Calculated properties

When a complex of substitutional iron on the gallium site and substitutional calcium on the gallium site in GaN (charge +1, spin 5/2, about Cs symmetry, nucleus: Ga with 4 N at 1.92 to 1.97 Å, 5.29 Å from the atom with the most spin) is calculated with HSE06 (remark: the ground state is unsure; the isotropic part lacks core polarization), the isotropic ⁶⁹Ga hyperfine coupling a is -19.0 MHz and the axial ⁶⁹Ga hyperfine coupling b (A∥ = a + 2b) is 0.37 MHz.